Calculated properties

crystal	space group	case	functional	remark	highest optical phonon frequency at Γ [cm^-1]
NiSiO3	R-3	-2.25% uniaxial strain along [0001], other dimensions held	DFT (PBEsol)	without LO-TO splitting	775
Ti2Pt2Au2InAl	P-4m2	lattice fixed to that of Ti2Pt2Cu2InAl	MACE-MPA-0 (machine-learned potential)	without LO-TO splitting	314
HfMoSn2S8	C2/m	at 0.5 GPa	r2SCAN meta-GGA	without LO-TO splitting	342
SrMg3O4	Cmmm	-	r2SCAN meta-GGA	without LO-TO splitting	597
Cs3H2F	Immm	at p = 1.5 GPa	MACE-MPA-0 (machine-learned potential)	without LO-TO splitting	628
Sn2GeC5	Pm	-	DFT (PBEsol)	without LO-TO splitting	1696
LiZrSe2	P-3m1	-	DFT-LDA	without LO-TO splitting	343
Ti4ZnInN2	P-6m2	-1% [1-100] uniaxial strain	HSE06 hybrid DFT	without LO-TO splitting	622
Li2CdSiSe3Te	Cm	-	r2SCAN meta-GGA	without LO-TO splitting	428
ZrV2Al2	P4/mbm	-	DFT (PBEsol)	without LO-TO splitting	461
Rb2NaAlF6	P-3m1	-	SevenNet-l3i5 (machine-learned potential)	without LO-TO splitting	568
Th3Te3H3IBr2	Cm	lattice fixed to that of Th3Se3H3IBr2	HSE06+D3(BJ)	without LO-TO splitting	1169
WOF3	Cmcm	biaxial ε∥ = +0.8%, (100) plane	r2SCAN+rVV10	without LO-TO splitting	844
ZnAl4Sb4S	R3m	shear strain of +3.38% between the [0001] and [1-100] directions	DFT (PBEsol)	without LO-TO splitting	429
NaRb2TlCl6	R-3	-	r2SCAN meta-GGA	without LO-TO splitting	270
V4Au	I4/m	-	HSE06 hybrid DFT	without LO-TO splitting	285
Pt2CuAl	Fm-3m	-	GAM	without LO-TO splitting	299
Ba2MgS3	P-3m1	lattice fixed to that of Sr2MgS3	DFT (PBEsol)	without LO-TO splitting	325
GdZn2Al2	I4/mmm	-	r2SCAN meta-GGA	without LO-TO splitting	296
CsKAuAs	P21/m	at p = 2 GPa	r2SCAN meta-GGA	without LO-TO splitting	218
Cs4SeTe	R-3m	-	PET-OMat-S (machine-learned potential)	without LO-TO splitting	86
Sc2ZnSiO6	R3	-	LDA+U	without LO-TO splitting	718
AlY2LuO6	P3m1	-	DFT (PBEsol)	without LO-TO splitting	673
MoCo3	P63/mmc	lattice fixed to that of MoRh3	DFT (PBEsol)	without LO-TO splitting	159